Computed values

* gas-phase dipolar dissociation e⁻ + MnI → Mn⁺ + I⁻ + e⁻: PBE0-D3(BJ)//ωB97X-D3(BJ) (remark: not checked against measurements) thermochemical threshold energy at 0 K 6.68 eV
* amorphous indium zinc oxide with an atomic In:Zn ratio of 1:3, In atom (bonded to 5 O and 1 H; to 6 O without the defect; 1.95 Å from the defect) at an O vacancy holding one H (charge +1; as H on metal; the missing O was bonded to 2 In and 1 Zn; nearest metals Zn at 1.8 Å, In at 2.1 Å, Zn at 2.7 Å, In at 2.7 Å and Zn at 2.9 Å): LAK on r²SCAN geometries (remark: such values missed their lab check, which had only other elements; a learned potential made the glass; includes a lasting rearrangement of the glass) quadrupole coupling C_Q of ¹¹⁵In 63 MHz
* molybdenum disilicide (I4/mmm), C11b structure, (110)[1-11] shear superimposed on a constant hydrostatic tensile stress of 2 GPa, other stress components relaxed, stress and strain relative to the hydrostatic state: r²SCAN true shear stress (at 21% shear strain) 29.4 GPa, true shear stress (at 24.5% shear strain) 30.5 GPa, true shear stress (at 28% shear strain) 30.1 GPa, true shear stress (at 31.5% shear strain) 27.9 GPa
* oxygen vacancy in amorphous indium–zinc oxide (In:Zn atomic ratio 1:5), structure 1, 150 atoms per cell: HSE06 (relaxed in HSE06) + transition-state theory with r²SCAN prefactors (remark: a learned potential made the glass; not checked against measurements; corrected for the glass's own relaxation) activation energy of the defect's diffusivity (charge +2, 100 to 400 °C) 1.15 eV, log10 of the diffusivity's Arrhenius prefactor in cm²/s (charge +2, 100 to 400 °C) -0.6
* amorphous SiC:H with a hydrogen content of 42 at.% (simulation cell Si40C44H60), one CH4 molecule, most stable site in a single supercell, center 2.69 Å from the nearest unperturbed host atom, shortest guest–host distance d(H–H) = 2.19 Å: r²SCAN on r²SCAN+rVV10 geometries (remark: not checked against measurements; the glass is a bond-switching model) solution energy (from the free gas, negative if bound) -0.09 eV
* amorphous SiO2 with 4.1 OH per nm², etch step (*O)2SiF2 + MeOH(g) → (*O)SiF2(OCH3) + *OH (MeOH breaking the Si-O back bond; once the site has reacted with 1 HF), at the Si that starts bonded to F at 1.57, F at 1.58, O at 1.59 and O at 1.61 Å, whose 1.61 Å bond breaks, 1.45 nm² cell: transition-state theory on HSE06-D3(BJ)//r²SCAN+rVV10 (remark: r2SCAN+rVV10 missed its lab check on barriers; a higher saddle may lie on the way; one patch of a glass that a learned potential made; one site of one small amorphous model; the surface is metastable, as it has a lower form) log10 of the rate of crossing the barrier in s⁻¹ (from the gas at 1 Torr, per free site, 250 °C) -5.7, log10 of the rate of crossing the barrier in s⁻¹ (from the gas at 1 Torr, per free site, 600 °C) -2.7, log10 of the rate constant of crossing the barrier in s⁻¹ (from the adsorbed state, 25 °C) -13.3, log10 of the rate constant of crossing the barrier in s⁻¹ (from the adsorbed state, 250 °C) -2.5, log10 of the rate constant of crossing the barrier in s⁻¹ (from the adsorbed state, 600 °C) 3.2
* indium gallium zinc oxide (R3m), magnesium dopant on a zinc site, ordered structure, neutral defects, concentration 1 × 10²⁰ cm⁻³, directionally averaged: HSE06 (partly with r²SCAN force constants) + T-matrix and Boltzmann transport (remark: the same calculation in r2SCAN missed its lab check; the real, disordered material conducts heat much less well) lattice thermal conductivity at 300 K (free paths limited by boundaries to 20 nm) 5.53 W/(m K), lattice thermal conductivity at 300 K (free paths limited by boundaries to 100 nm) 9.93 W/(m K), lattice thermal conductivity at 300 K (free paths limited by boundaries to 1000 nm) 17.0 W/(m K)
* aqueous half-reaction [Cu(CHN4)(H2O)4]⁺ + e⁻ ⇌ [Cu(CHN4)(H2O)2] + 2 H2O, ligand, in any protonation state: tetrazolate: ωB97M-V/SMD//B3LYP-D4 with 12 explicit outer waters (remark: the method's mean absolute error on like measurements is 0.19 V) standard reduction potential vs SHE 0.25 V
* reaction Ir(MeCp)(chd)* → Ir(cyclo[C(CH2)CHCHCHCH])(chd)* + H* on Ir(111), chd: 1,3-cyclohexadiene: rev-vdW-DF2 (remark: this method missed its lab check) activation barrier from the adsorbed reactant 0.60 eV, energy of the transition state relative to the gas-phase reactant -0.58 eV
* a-TiO2 (4.1 OH/nm²), reaction [C6H5N]H* + Ru(EtCp)2 → [C6H5N]Ru(EtCp)* + EtCpH (Ru(EtCp)2 = bis(ethylcyclopentadienyl)ruthenium) at a full inhibitor layer of aniline (bound by aniline + OH* → C6H6N* + H2O; 2.7 per nm²), 1.46 nm² slab cell, gas phase at 10 Pa: transition-state theory on rev-vdW-DF2//r²SCAN+rVV10 (remark: not checked against measurements; an unconfirmed saddle; one patch of a glass that a learned potential made; with estimated vibrations) Arrhenius activation energy of the reaction from the adsorbed state (250 °C) 2.40 eV, log10 of the rate constant of the reaction from the adsorbed state in s⁻¹ (250 °C) -10.4, log10 of the reverse rate constant in s⁻¹ (250 °C) 5.4, log10 of the reaction probability per collision (250 °C) -19.9
* a rearranged form of bare β-Ga2O3(010), after adsorbing 0.7 HBr per nm², 1.37 nm² cell: r²SCAN+rVV10 mean Bader charge (added H bonded to 1 O) 0.63 e, mean H-O bond length (added H bonded to 1 O) 0.964 Å
* a 5-atom Rh cluster on monolayer WS2, unreacted with the surface: r²SCAN+rVV10 (remark: this method missed its lab check; the flat form isn't level) energy of the heaped or upright form less the flat-lying form -0.51 eV
* atomic F adlayer on N/Ti-terminated TiN(100), slab area 1.07 × 10⁻¹⁴ cm² per cell: RPBE//rev-vdW-DF2 (remark: not checked against measurements; the surface itself rearranges; may be far too high, as forms that rebuild the surface were set aside) mean formation energy per adsorbate (17.7 per nm², against F2(g)) -2.92 eV
* wurtzite zinc oxide (P6_3mc), bismuth dopant on a zinc site, charge +1, atom: Zn with 4 O at 1.94 to 2.00 Å, 3.3 Å from the defect: r²SCAN Bader charge of Zn (ground state) 1.27 e, change in the Bader charge of Zn (from the perfect crystal) 0.00 e
* a (001) superlattice of rutile TiO2 and HfO2, 1 and 3 cation planes in turn, stress-free, space group Cmmm, the ideal rutile cell's axes a ≤ b, single domain at 0 K and fixed strain: DFT-LDA (remark: the same calculation in r2SCAN+rVV10 missed its lab check; undoped rutile TiO2 comes out much too soft) mean static permittivity 46.0, static permittivity normal to the layers 52.6, static permittivity along a 42.6, static permittivity along b 42.6, static permittivity along c 52.6
* the gas-phase reaction Al(C2H5)3 → AlH(C2H5)2 + C2H4: rev-vdW-DF2//PBE0-D3(BJ) (remark: the same calculation in ωB97M-V missed its lab check on main-group barriers; the saddle lies below the separated products) activation enthalpy at 298 K (one step) 100.7 kJ/mol
* AlH2(CH2CHCH2) adsorbed on Al/Ni-terminated NiAl(110): detailed balance with unit sticking on optB88-vdW//rev-vdW-DF2 (remark: the same calculation in rev-vdW-DF2 missed its lab check on binding energies) log10 of the desorption rate constant in s⁻¹ (200 °C) -3.6, log10 of the desorption rate constant in s⁻¹ (300 °C) 0.0, log10 of the desorption rate constant in s⁻¹ (400 °C) 2.6
* bcc Mo(110) / Zr-terminated P6/mmm Zr4Al3(10-10) junction, stacking listed from the bottom, 12:3 coincidence supercell, up to 2.9% strain, close-packed rows aligned: LAK + Landauer transport (remark: the same calculation in r2SCAN missed its lab check on sharp joins of pure metals; an idealized interface) specific resistance 4.12 fΩ m², mean electron reflection probability (incident from the lower Mo) 85.1 %, mean electron reflection probability (incident from the upper Zr4Al3) 49.3 %, Landauer conductance per area 0.1631 ×10¹⁵ S/m²
* Sr-substituted ZnO in the layered hexagonal phase, kept flat, with Sr at 33.3% cation-site occupancy, zero stress, one Zn32Sr16O48 special quasirandom structure (SQS): r²SCAN+rVV10 (remark: not checked against measurements) energy relative to the wurtzite phase 120.2 meV per formula unit
* carbon (Fd-3m), hydrogen interstitial defect next to a nitrogen substitutional, charge 0, C3v symmetry, atom: the defect's N, with 1 H and 3 C as neighbours: r²SCAN single-atom (Einstein) wavenumber (stiffest axis, with all other atoms held) 1001 cm-1, single-atom (Einstein) wavenumber (middle axis, with all other atoms held) 982 cm-1, single-atom (Einstein) wavenumber (softest axis, with all other atoms held) 840 cm-1
* gas-phase dissociation InH2(hmds)⁺ → InH(hmds) + H⁺, hmds: bis(trimethylsilyl)amido: ωB97M-V//ωB97X-D3(BJ) (remark: not checked against measurements) dissociation energy at 0 K 8.74 eV
* an isolated pair of neutral Br and Sr atoms, lowest electronic state found, head-on collision, by centre-of-mass energy: scalar-relativistic LDA (remark: not checked against measurements) distance of closest approach (at 1000 eV) 0.623 Å, distance of closest approach (at 3000 eV) 0.4413 Å
* Si(111) with one H on each top Si atom, etch step (*Si)Si(OH)3 + H2O(g) → *SiH + Si(OH)4(g) (H2O breaking the last Si-Si back bond), periodic surface cell, 1.15 nm² in area: rev-vdW-DF2//r²SCAN+rVV10 (remark: r2SCAN+rVV10 missed its lab check on barriers; the reference surface relaxed to a lower form) activation barrier (from the adsorbed state) 1.39 eV, transition-state energy (relative to the separated reactants) 0.93 eV, reverse barrier (from the adsorbed products) 1.91 eV
* clean W(110) vs. a-Si3N4, σ(NH2) = 4.3 nm⁻², σ(NH) = 4.3 nm⁻², initial uptake of HfCl4 after the inhibitor 1,2,4-triazole (100 Pa; a full layer wherever it stays), precursor pressure of 10 Pa: transition-state theory on rev-vdW-DF2//r²SCAN+rVV10 (no better than guessing on published processes) (remark: this method missed its lab check on sticking probabilities; first steps on ideal surfaces, not a film's selectivity; one patch of a glass that a learned potential made; the limits are for a further step that takes 1 s or no time; the slab has a lower form; this approach missed its lab check on selectivity; uptake on Si3N4 may be too high; uptake on W(110) may be too high) lower limit of log10 of the uptake rate on W(110) over that on Si3N4 (350 °C) -3.1, upper limit of log10 of the uptake rate on W(110) over that on Si3N4 (350 °C) 0.0
* a-Ta2O5 (4.7 OH/nm²), MoO2Cl2 adsorbed on a full inhibitor layer of butanethiol (bound by BuSH + OH* → C4H9S* + H2O; 3.1 per nm²), 1.27 nm² of surface per supercell: r²SCAN+rVV10 (remark: not checked against measurements; includes a rearrangement of the surface; one patch of a glass that a learned potential made; the slab has a lower form) molecular adsorption energy (negative if bound) -0.99 eV
* gaseous ZrF4, name: zirconium tetrafluoride: PBE0-D3(BJ)//ωB97X-D3(BJ) vertical ionization energy 14.48 eV
* gas-phase dissociative electron attachment e⁻ + Hmmp → CH3OCH2C(CH3)2⁻ (as loosely held pieces) + OH, parent molecule: 1-methoxy-2-methyl-2-propanol: B2GP-PLYP-D3(BJ)//ωB97X-D3(BJ) (remark: not checked against measurements) thermochemical threshold energy at 0 K 2.93 eV
* defect complex V_O + 2 F near the heterointerface of an amorphous Al2O3 film on amorphous InGaZn4O7, 0.4 Å from interface 2 on the amorphous Al2O3 side: r²SCAN (remark: one site in one model; a nearby site is lower; a lower state of another sort isn't counted; includes a wider rearrangement of the stack; an unsure charge correction; a lower structure may be missing; not checked against measurements) binding energy (positive if bound) relative to 2 separate atoms of interstitial F 3.7 Å into the amorphous Al2O3 (Fermi level at the VBM of amorphous InGaZn4O7) 3.34 eV, binding energy (positive if bound) relative to 2 separate atoms of interstitial F 3.7 Å into the amorphous Al2O3 (Fermi level at mid-gap of amorphous InGaZn4O7) 3.34 eV, binding energy (positive if bound) relative to 2 separate atoms of interstitial F 3.7 Å into the amorphous Al2O3 (Fermi level at the CBM of amorphous InGaZn4O7) 3.34 eV
* a-Al2O3 (7.2 OH/nm²), reaction C6H6N* + H* → aniline at a full inhibitor layer of aniline (bound by aniline + OH* → C6H6N* + H2O; 4.5 per nm²), 1.11 nm² of surface per supercell: transition-state theory on rev-vdW-DF2//r²SCAN+rVV10 (remark: r2SCAN+rVV10 missed its lab check on layers' densities and losses; one patch of a glass that a learned potential made; the loss may only thin the layer; the slab has a lower form) log10 of the net rate per site in s⁻¹, ignoring competing reactions (150 °C) 2.2, log10 of the net rate per site in s⁻¹, ignoring competing reactions (250 °C) 5.4, log10 of the net rate per site in s⁻¹, ignoring competing reactions (350 °C) 7.5, log10 of the net rate per site in s⁻¹, ignoring competing reactions (450 °C) 9.1
* InAs (F-43m) with Si on 6.25% of the As sites (1.1×10²¹ cm⁻³), periodic array of neutral dopants, at the undoped r2SCAN+rVV10 lattice, no spin-orbit coupling: HSE06 on r²SCAN geometries (remark: not checked against measurements) shift of the valence band edge on doping (aligned at the host's cores) 0.171 eV, spectral weight kept by the valence band edge 95 %, share of the valence band edge on Si 6.3 %, shift of the conduction band edge on doping (aligned at the host's cores) 0.180 eV, spectral weight kept by the conduction band edge 98 %, share of the conduction band edge on Si 2.7 %
* clean Ru(0001) surface, surface Ru atom (bonded to 2 H and 9 Ru; level with the adsorbate-free surface's top heavy atom) beside reacted SiH3(NEt2) (split into C4H10NSi (on Ru) and 3 × H (on Ru)), surface coverage 0.99 nm⁻²: RPBE ΔSCF on r²SCAN+rVV10 geometries (remark: its lab check passed, but had no case like this; other products may be lower) core-level Ru 3d5/2 binding energy (from the Fermi level, calibrated to one measured line) 279.72 eV, core-level Ru 3d5/2 binding-energy shift (relative to the substrate's own line) -0.28 eV
* gaseous InMe(SH), name: methyl(sulfanyl)indium: ωB97M-V//ωB97X-D3(BJ) (remark: not checked against measurements) vertical ionization energy 7.48 eV, adiabatic ionization energy 6.51 eV, vertical electron affinity 1.42 eV, adiabatic electron affinity 1.91 eV, anion vertical detachment energy 2.16 eV